Simulation summary

hybrid DFT (HSE06) gives a (010) slab of Ga2AlAs3 in No. 9 (10.4 Å thick) a surface formation energy of 0.6 J/m^2. hybrid DFT (HSE06) gives Sr2Sc2O5 in No. 12 a computed lowest direct bandgap of 5.256 eV. HSE06+D3(BJ) predicts that the neutral F vacancy (site 1 of 6) in BaRh2F12 in No. 2 (30-site supercell) has a computed E_gap (HOMO-LUMO) of 1.335 eV, a total spin magnetic moment of the cell of 7 μB and a max. atomic spin moment ms of 1.152 μB. hybrid DFT (HSE06) gives a (001) slab of IrInO4 in No. 13 (10.6 Å thick) (remark: doubtful: it includes the strain energy of another functional's geometry) a surface formation energy of 1.2 J/m^2.